Calculated properties

r2SCAN on HSE06 geometries gives the S–Ag complex (S(O)–Ag(Zn)) in zinc oxide (charge 0, spin 1/2, about C3v symmetry, nucleus: O with 4 Zn at 2.01 to 2.02 Å, 2.67 Å from the atom with the most spin) an eQV_zz/h at the ¹⁷O nucleus of -0.61 MHz and a site spin magnetisation (Voronoi-cell integration) of 0.032 electrons.
harmonic transition-state theory on optB88-vdW//rev-vdW-DF2 predicts that the reaction Ta(NH3)Cp2* → Ta(NH2)Cp2* + H* on N-terminated ε-TaN(10-11) (remark: the same calculation in rev-vdW-DF2 missed its lab check on barriers) has a log₁₀ of the forward rate constant kf (s⁻¹) at 200 °C of 5.5, a log₁₀ of the forward rate constant kf (s⁻¹) at 300 °C of 6.7, a log₁₀ of the forward rate constant kf (s⁻¹) at 400 °C of 7.6 and a base-10 logarithm of the per-site reverse rate constant in s⁻¹ at 300 °C and unit coverages of -6.2.
r2SCAN+rVV10 gives a lone W adatom on the Mg-alloyed Mo(110) surface, with Mg in 25% of top-layer sites (remark: not checked against measurements; the added element's arrangement is assumed) a lowest-barrier direction's hop activation energy of 2.335 eV and an exchange diffusion barrier with a surface atom of 2.188 eV.
HSE06 on r2SCAN geometries gives Cd_Ga substitutional defect at a 90° Shockley partial with As core in gallium arsenide (F-43m) (Burgers vector 1/6⟨112⟩, line along ⟨110⟩, glide plane (111), core structure: glide set, with the double-period reconstruction, one defect per 16.0 Å of line) (remark: the same calculation in r2SCAN missed its lab check in Si; includes the potential of a charged line, which depends on the cell) an Eb to the dislocation (Eb > 0 attractive), EF − E_VBM = 0.25 eV of 0.74 eV and an Eb to the dislocation (Eb > 0 attractive), EF − E_VBM = 1.11 eV of 0.74 eV.
PBEsol on r2SCAN geometries predicts that interstitial Li diffusion in tantalum diboride (P6/mmm) (remark: not checked against measurements) has an Em in the (001) plane of 1.03 eV, an Em (3D) of 1.83 eV, a dissolution energy of Li at the rate-limiting saddle point (reference: bulk lithium) of 7.12 eV, an E_int − E_min, with E_int for the true interstitial and E_min for the lowest-energy form, on a host site of 0.70 eV and a migration barrier for purely interstitial diffusion, without occupying a host lattice site of 0.39 eV.
GGA-PBEsol predicts that Ta-for-Al substitution at the (112)[1-10] symmetric tilt grain boundary in the θ phase CuAl2 (area per solute atom of 0.83 nm²) (remark: not checked against measurements; the fracture surfaces are metastable) has a change in ideal work of separation per segregant atom, Rice-Wang thermodynamic model, segregant at its most favourable site on either fracture surface (negative if embrittling) of 0.23 eV.
r²SCAN gives the F–Sn complex (F(i)–Sn(Ge)) in zinc blende SiGe (F-43m) (an ordered alloy, charge -1, C3v symmetry, local vibrational mode: the highest of 3, mainly a stretch of Si-F) (remark: may depend on the cell's size and k-points) a wave number within the harmonic approximation of 442 cm⁻¹ and a harmonic vibrational frequency with silicon-30 substituted for silicon-28 at a site 1.80 Å from the defect's fluorine atom of 438 cm⁻¹.
r²SCAN predicts that a substitutional In impurity at the Al site (In(Al)) in Ru2Al3 (I4/mmm) (most stable of the symmetry-inequivalent sites, chemical-potential limits from the pure elements or the onset of spontaneous vacancies, other compounds neglected) (remark: not checked against measurements) has an In impurity formation energy in the Ru-rich limit, referenced to bulk In of 0.39 eV and an In impurity formation energy in the Al-rich limit, referenced to bulk In of 1.66 eV.
r2SCAN+rVV10 gives an Ag adatom on Nb(100) a distance to the closest Nb atom at the transition state for the easiest surface hop of 2.77 angstrom, an adatom height at the transition state of the easiest hop, relative to the clean surface's outermost atom of 2.35 angstrom, a net atomic charge from Bader analysis at the saddle of the easiest hop of -0.53 e and an abs(ms) of the adatom from Hirshfeld partitioning, saddle point of the lowest-barrier hop of 0.00 μB.
r²SCAN gives the vacancy–Sr complex (V(O)–Sr(Hf)) in polar orthorhombic hafnium oxide (Pca2_1) (lowest-energy configuration for each charge state) (remark: not checked against measurements) a defect relaxation volume in charge state -1 at EF = E_VBM of 9.4 Å3 and a relaxation volume (charge state -1, electron reservoir at the CBM) of 7.6 Å3.
HSE06 gives Al on Ge's site next to N on O's site in rutile GeO2 (P42/mnm) (charge +1, spin 1/2, about C1 symmetry, nucleus: O with 3 Ge at 1.85 to 1.92 Å, 2.5 Å from the atom with the most spin) (remark: this charge is never the stable one) a ¹⁷O principal hyperfine coupling constant (smallest in magnitude) of -1.67 MHz, an intermediate-magnitude principal value of the ¹⁷O hyperfine tensor of -2.00 MHz, a largest-magnitude principal value of the ¹⁷O hyperfine tensor of -11.5 MHz and a core-polarization contribution to the ¹⁷O isotropic hyperfine coupling constant of 2.06 MHz.
r2SCAN ΔSCF gives the Y–Hf complex (Y(La)–Hf(La)) in A-type lanthanum oxide (charge +1, on the O site with 4 La at 2.37 to 2.45 Å, atom: Y with 7 O at 2.24 to 2.60 Å, part of the defect) (remark: such values missed their lab check, which had only other elements) an Y 3d core-level binding energy shift relative to substitutional Y on the La site in charge state 0 of -0.08 eV, an initial-state contribution to the Y 3d core-level shift relative to substitutional Y on the La site in charge state 0 of -0.14 eV and an Y 3d XPS shift due to final-state effects (referenced to yttrium substituting for lanthanum in the 0 charge state) of 0.06 eV.
r²SCAN gives the Ta–Si complex (Ta(Hf)–Si(Hf)) in HZO (Pc) (polar orthorhombic phase, Hf and Zr in alternate (001) planes, charge +1, C1 symmetry, local vibrational mode: the 2nd highest of 3, mostly of atoms other than the defect's Si) a mode kinetic energy fraction on O at 1.67 Å from the defect's Si of 0.62, a mode kinetic energy fraction on O at 1.69 Å from the defect's Si of 0.13, a mode kinetic energy fraction on O at 1.64 Å from the defect's Si of 0.11 and a fraction of the mode's kinetic energy localized on the defect's Si atom of 0.09.
r2SCAN+rVV10 predicts that the band of the umbrella of CH3 bonded to O (one mode per cell) at the reacting site after the step O-HfCl3* + MeOH → O-HfCl2(OMe)* + HCl (earlier: HfCl4 binds at O-H and loses Cl as HCl) on alpha-cristobalite SiO2 (101) surface carrying 4.9 × 10¹⁴ single silanols/cm² (1.6 nm² surface cell) (remark: such values missed their lab check in r2SCAN+rVV10; the product may have lower forms) has a wave number (harmonic) of 1468 cm⁻¹ and a harmonic frequency of the deuterated isotopologue (D replacing H) of 1093 cm⁻¹.
PBE0-D3(BJ)//ωB97X-D3(BJ) predicts that the gas-phase reaction Hf(MeCp)2(CH3)2 + cyclo[OSiH2OSiH2OSiH2] → Hf(OSiH2OSiH2OSiH2(cyclo[C(CH3)CHCHCHCH]))(MeCp)(CH3)2 (second reactant: a molecular model of a siloxane ring of three Si; surface modeled: silica) (remark: not checked against measurements; another of the model's groups binds in the highest saddle, which may lie too low) has a 298 K activation enthalpy for the singlet channel measured from the separated-reactant asymptote of 175.0 kJ mol⁻¹.
HSE06 predicts that a substitutional Hf impurity at the Al site (Hf(Al)) in InAl3As4 (P-43m) (ordered alloy, chemical potentials referenced to the elemental phases) (remark: a hybrid suits this metal reservoir poorly; not checked against measurements) has a midgap formation energy of 0.84 eV, a most stable charge state with the Fermi level at midgap of 1 e, a defect formation energy ΔHD,q (q = +1, EF = EV) of -0.24 eV and a defect formation energy ΔHD,q (q = 0, EF = EV) of 1.40 eV.
CCSD(T)//ωB97X-D3(BJ) predicts that the gas-phase dissociative ionization e⁻ + SiI(OMe)3 → Si(OMe)3 + I⁺ + 2 e⁻ (remark: not checked against measurements) has a thermochemical threshold Eth(0 K) of 13.82 eV.
r2SCAN molecular dynamics gives one impact of a neutral 25 eV Ar atom on clean W(110) dosed with 14.2 F atoms per nm² (at normal incidence onto a 0 K slab, aimed 0.1 Å from the highest W, flight line 1.27 Å from F (height 1.6 Å above the top) and 1.48 Å from F (height 1.6 Å above the top)) (remark: one trajectory, not a mean) a maximum depth d_max of Ar below the topmost host atom (negative above it) of -1.75 angstrom, a projectile–F distance of closest approach of 1.75 angstrom, a projectile–W distance of closest approach of 1.83 angstrom, a highest single-atom tungsten recoil energy in the target of 3.63 eV and a highest single-atom fluorine recoil energy in the target of 5.07 eV.
rev-vdW-DF2 gives Ru single adatom on anatase TiO2 (101), no adsorbates (remark: the same calculation in r2SCAN+rVV10 missed its lab check on barriers; the search for paths was incomplete; a saddle lies slightly off the traced path; it lies within the top layers, so is no ordinary adatom; assumes that the spin changes freely along the path) a lowest-barrier direction's hop activation energy of 1.417 eV and an activation energy for adatom hopping in the second easiest direction of 1.865 eV.
r²SCAN predicts that As_Si at the 60° perfect dislocation in silicon (Fd-3m) (Burgers vector 1/2⟨110⟩, line along ⟨110⟩, glide plane (111), core structure: glide set, with a 5/7 ring and its core atoms paired along the line, one defect per 15.4 Å of line) has a distance between arsenic and its closest atom in the bulk, charge +1 of 2.42 angstrom and a net charge on the arsenic atom from Löwdin population analysis, for the bulk defect with total charge +1 of 0.04 e.
r²SCAN gives an O atom (bonded to 2 Ga and 1 Zn at 1.79 to 1.98 Å) in amorphous Ga-Zn mixed oxide with a molar Ga-to-Zn ratio of 2:1 (quenched structure 7, no defects) (remark: such values missed their lab check; a learned potential made the glass) an oxygen-17 quadrupolar coupling C_Q of 5.77 MHz and a η (EFG) of 0.88.
r2SCAN-D4//ωB97X-D3(BJ) gives the gas-phase reaction WO(NH2)Cl3 + NH3 → WO(NH2)2Cl2 + HCl (remark: the same calculation in ωB97M-V missed its lab check on transition metals' reaction enthalpies) a ΔH_rxn at 298 K of 14.6 kJ mol⁻¹.
LC-ωPBE-D3(BJ)/SMD//B3LYP-D4 with no outer waters predicts that the reaction of aqueous Ag(CH2N5)(H2O) with CH2N5⁻ to form Ag(CH2N5)2⁻ and H2O (ligand, in any protonation state: 5-aminotetrazolate) (remark: the same calculation in ωB97M-V/SMD missed its lab check; the method's mean absolute error on like measurements is 10.4 log units) has a log10 of the complex formation constant at 25 °C of 7.8.
PBE0-D3(BJ)//ωB97X-D3(BJ) predicts that the gas-phase reaction Hf(MeCp)2(CH3)2 + Si(OH)2(OSiH3)2 → Hf(OSi(OH)(OSiH3)2)(MeCp)2(CH3) + CH4 (second reactant: a molecular model of a geminal silanol; surface modeled: silica) (remark: not checked against measurements) has a 298 K activation enthalpy for the singlet channel measured from the separated-reactant asymptote of -4.7 kJ mol⁻¹.